DFT results

Al2SiSe (I-42d) was studied in strained cells' levels (r2SCAN, without spin-orbit coupling), where its deformation potential constant for holes equals 0.9 eV.

Within DFT-r2SCAN, Mg2CoZn3 (R-3m) is found to have a C* value in CIELAB colour space of 4, a CIE L* of 83.9, a CIE a* of 1, a CIE 1976 colour parameter b* of 4, a lowest plasma energy Ep over electric-field directions of 3.26 eV and a middle principal plasma frequency normalised by the highest of 0.77.

CdS2O3·2H2O (P21/c) was studied in r2SCAN+D4, where its bulk modulus K equals 32 GPa.

Within DFT-r2SCAN, Sc3MgAg4 (Im-3m) is found to have a calculated Eg of 0.0 eV.

trirutile NiTa2O6 was studied in r2SCAN+U (remark: without LO-TO splitting), where its maximum zone-center phonon frequency (no LO-TO splitting) equals 886 cm⁻¹.

antiperovskite Mn3ZnN (Pm-3m) was studied in DFT-r2SCAN, where its calculated density equals 6.59 g/cm3, its energy relative to the most stable decomposition products equals -19 meV atom⁻¹ and its density of states at the Fermi level equals 0.54 per eV per atom.

Within r2SCAN+U, Ca4MnO5 (I4/m) is found to have a volume per atom of 13 Å³/atom.

Na3LiGa4Si8O24 (P2) was studied in DFT-HSE06, where its volume per atom equals 10 Å³/atom.